First-principles data

According to DFT (PBE), SrPd2As2 (I4/mmm) (remark: without LO-TO splitting) has a highest optical phonon frequency at Γ of 189 1/cm.

At the PW91 level, an isolated sheet of Sb2SeTe2 (remark: without LO-TO splitting) shows a highest optical phonon frequency at Γ of 180 1/cm.